Simulation summary

## orthorhombic BaCu$_{2}$O$_{4}$ in Fmmm
HSE06+D3 results
V/N: 15.1 Å^3/atom